cubic potassium hexabromoosmate (space group Fm-3m, #225), -1% uniaxial strain parallel to [111]
functional: r²SCAN
total magnetic moment per atom: 0.22 μB per atom

cubic perovskite TlNiF3
functional: v2-sregTM
total magnetic moment per atom: 0.00 μB per atom
lab value: TlNiF3 (6H, P63/mmc): saturation moment per atom 0.084 μB (77 K)

Fe6BSi2 (space group P-62m)
functional: AM05
total magnetic moment per atom: 1.36 μB per atom

cubic WRu (space group Pm-3m, #221), cell parameters taken from TiRu
functional: r²SCAN
total magnetic moment per atom: 0.53 μB per atom

rambergite (manganese sulfide), FM configuration
functional: rev-vdW-DF2
total magnetic moment per atom: 2.46 μB per atom

hexagonal Pd3Co (space group P63/mmc, #194)
functional: GGA-PBEsol
total magnetic moment per atom: 0.78 μB per atom
lab value: Pd3Co (phase not stated): saturation moment per atom 0.85 μB (extrapolated to 0 K and infinite field, magnetic induction)

ScMnNi4 (space group F-43m)
functional: r2SCAN+rVV10
total magnetic moment per atom: 0.92 μB per atom

rhombohedral La6IrO12 (space group R-3, #148), (0001) biaxial strain, ε = +2%
functional: mBEEF
total magnetic moment per atom: 0.16 μB per atom

Fe6GaGe2 (space group P-62m)
functional: AM05
total magnetic moment per atom: 1.38 μB per atom

trigonal Hf2VSe3Te3 (space group P3m1, #156), cell parameters taken from Hf2TaSe3Te3
functional: HSE06
total magnetic moment per atom: 0.15 μB per atom

Ni2Cu (space group P-3m1), -1.5% biaxial strain in the (0001) plane
functional: LDA (VWN)
total magnetic moment per atom: 0.28 μB per atom

rhombohedral K2MnGeF6 (space group R-3, #148), 120° spin-spiral state
functional: GGA-PBEsol
total magnetic moment per atom: 0.00 μB per atom